Computed values

ε-cobalt monosilicide by PW91 (remark: doubtful: it includes the strain energy of another functional's geometry) => enthalpy of formation -0.55 eV atom⁻¹ [experimental value: formation enthalpy = -100.4 kJ/mol (298 K)]
Bi3SbSeSTe4, two-dimensional crystal by DFT-LDA (remark: doubtful) => electron affinity χ 4.54 eV
La2Ni2In (P4/mbm), (100) surface, 15.0 Å thick film by r2SCAN meta-GGA => work function 2.54 eV
Ni4InSb (P-6m2) by PET-OMat-S (machine-learned potential) => bulk modulus K 144 GPa
SiO2 (silicon dioxide), (110)-cut slab, around 11 angstroms thick, outermost oxygen swapped out for selenium by HSE06 hybrid DFT => calculated min. direct gap 3.759 eV
HfZrSiGeO8 (I-4) by DFT (PBE) => calculated VBM–CBM gap 4.21 eV
Li2AgNbS4 (P-42m) by PET-MAD-S 1.6+D3(BJ) (machine-learned potential) => Θ_D (elastic) 208.2 K
TiTa2Al9 (C2/m) by DFT (PBE) (remark: doubtful: it includes the strain energy of another functional's geometry) => enthalpy of formation -0.35 eV atom⁻¹
TiPdGe (P-62m), Sb substituting for Ge (next to 6 Pd and 3 Ti), 1 in 9 by PET-OMAD-S (machine-learned potential) => substitution energy E_sub 0.67 eV
Al3Zn (P63/mmc) by SevenNet-0 (machine-learned potential) => Θ_D (elastic) 256.9 K
ScTeCl, Si at the Sc position in a sheet, 8.33% Si-doped, at an in-plane biaxial strain of +1% by HSE06 hybrid DFT (remark: doubtful) => electron affinity χ 3.57 eV
SnBiSbTe4, neutral Bi on the Sb site in a sheet, 28-atom host supercell by HSEsol (remark: doubtful) => valence band maximum below the vacuum level 5.42 eV
In2S3 (R-3c), P substituting for S, 1 in 18 by DFT (PBE) => M_tot per cell 1.002 Bohr magnetons, largest on-site spin moment 0.234 Bohr magnetons
chalcopyrite silver aluminum diselenide (I-42d), (110) surface, 6.3 Å thick film by HSE06@PBE => calculated min. direct gap 2.230 eV [experimental value: bulk AgAlSe2 (chalcopyrite, I-42d): band gap = 2.55 eV]
ZrTaC2 (R-3m), B at the C position, 1 in every 14 substituted by PET-OMAD-S (machine-learned potential) => substitution energy E_sub 0.62 eV
Sc3CoC4 (Immm), (100) surface, 6.8 Å thick film by SevenNet-0 (machine-learned potential) => surface energy 1.61 J/m2